Computed values

PBEsol run on Cu in Fm-3m, P atom adsorption on the (111) surface, unreconstructed vicinal (332) surface, close-packed B-type steps (triangular microfacet), terrace width 11.7 Å, one P atom per 7.6 Å of step length (remark: the same calculation in r2SCAN+rVV10 missed its lab check) finished: E_terrace − E_step (total energies at the most stable site of each kind, positive if the step is preferred) = 0.79 eV, change in step formation energy per unit length when P moves from a terrace site to a step site = -105 meV/Å, base-10 logarithm of the occupation of the most favourable step site relative to the most favourable terrace site (dilute Boltzmann approximation, 25 °C) = 13.4, base-10 logarithm of the occupation of the most favourable step site relative to the most favourable terrace site (dilute Boltzmann approximation, 200 °C) = 8.5, base-10 logarithm of the occupation of the most favourable step site relative to the most favourable terrace site (dilute Boltzmann approximation, 400 °C) = 5.9
r²SCAN+rVV10 on rescaled PBEsol geometries run on Mo in Im-3m, Pb solute atom at the (110) surface, surface: vicinal (5 4 -1) (no reconstruction), step-edge direction: [1-11], terrace width: 11.5 Å, coverage: 1 Pb per 8.1 Å of step (remark: this method missed its lab check) finished: E_terrace − E_step (total energies at the most stable site of each kind, positive if the step is preferred) = 0.32 eV, change in step formation energy per unit length when Pb moves from a terrace site to a step site = -40 meV/Å, base-10 logarithm of the occupation of the most favourable step site relative to the most favourable terrace site (dilute Boltzmann approximation, 25 °C) = 5.5, base-10 logarithm of the occupation of the most favourable step site relative to the most favourable terrace site (dilute Boltzmann approximation, 200 °C) = 3.5, base-10 logarithm of the occupation of the most favourable step site relative to the most favourable terrace site (dilute Boltzmann approximation, 400 °C) = 2.4
RPBE on rescaled PBEsol geometries run on Co in Fm-3m, Sn solute atom at the (111) surface, unreconstructed vicinal (332) surface, close-packed B-type steps (triangular microfacet), terrace width 11.3 Å, one Sn atom per 7.3 Å of step length (remark: the same calculation in r2SCAN+rVV10 missed its lab check) finished: E_terrace − E_step (total energies at the most stable site of each kind, positive if the step is preferred) = 0.38 eV, change in step formation energy per unit length when Sn moves from a terrace site to a step site = -50 meV/Å, base-10 logarithm of the occupation of the most favourable step site relative to the most favourable terrace site (dilute Boltzmann approximation, 25 °C) = 6.4, base-10 logarithm of the occupation of the most favourable step site relative to the most favourable terrace site (dilute Boltzmann approximation, 200 °C) = 4.0, base-10 logarithm of the occupation of the most favourable step site relative to the most favourable terrace site (dilute Boltzmann approximation, 400 °C) = 2.8